DFT results

* TaNb3O6 (R-3): r2SCAN bulk modulus B 157 GPa
* CdI2-type vanadium(II) chloride: r²SCAN+rVV10 magnetic moment 0.00 μ_B/atom
* O9Sb8 (No. 160): r²SCAN+rVV10 calculated density 5.44 g/cm3, energy relative to competing phases 109 meV per atom, crystal binding energy relative to isolated atoms 3.96 eV atom⁻¹
* Al2As4CdGe (No. 82), point defect H_i: r²SCAN+rVV10, against HSE06's band edges donor transition level below the conduction band minimum 0.31 eV, acceptor charge transition level referenced to the VBM 0.80 eV, deepest defect transition level, from the nearer of the VBM and CBM 0.31 eV, E_f(H_i⁺, EF = E_VBM) 0.97 eV